DFT results

In3 Sr1 (P6_3/mmc) by DFT (PBEsol) → E_f -0.37 eV per atom
Ga1 N4 Sc1 Y2 (R3m) by DFT (PBEsol) → E_f -1.39 eV per atom
Ge1 O8 Si3 (P3) by MACE-MPA-0+D3(BJ) (machine-learned potential) → E_f -2.67 eV per atom
Cd2 S3 Zn1 (C2) by DFT (PBEsol) → E_f -0.70 eV per atom
Ba1 Eu1 O6 Ti2 (P4/mmm) by r2SCAN meta-GGA (remark: doubtful: it includes the strain energy of another functional's geometry) → E_f -3.44 eV per atom
Ba3 Nb2 O9 Sr1 (P-3m1) by DFT-LDA (remark: doubtful: it includes the strain energy of another functional's geometry) → E_f -3.26 eV per atom
Ge2 Ni1 Pt1 Zr2 (P-4m2) by r2SCAN meta-GGA → E_f -0.97 eV per atom
chalcopyrite CuInTe2 by DFT (PBEsol) → E_f -0.23 eV per atom; vs experiment: formation enthalpy -107.1 kJ/mol
Mo2 S2 Sb1 (P2_1/m) by DFT (PBEsol) → E_f -0.62 eV per atom
Si7 Sn1 (Cmm2) by DFT (PBEsol) → E_f 0.16 eV per atom
CaBe2Ge2-type LaIr2Si2 by DFT (PBEsol) → E_f -1.05 eV per atom
orthorhombic CaCl2 (Pnnm) by LAK (remark: doubtful: it includes the strain energy of another functional's geometry) → E_f -2.81 eV per atom; vs experiment: formation enthalpy -795 kJ/mol (298.15 K)
SnGe (Pmma) by r2SCAN+SOC (remark: doubtful: it includes the strain energy of another functional's geometry) → E_f 0.07 eV per atom
In3AlGa2P2As4 (C222) by MACE-MPA-0 (machine-learned potential) → E_f -0.31 eV per atom
B1 Co2 P1 W2 (Pmn2_1) by DFT (PBE) (remark: doubtful: it includes the strain energy of another functional's geometry) → E_f -0.40 eV per atom
C1 N3 Zr4 (Pm-3m) by DFT (PBEsol) → E_f -1.74 eV per atom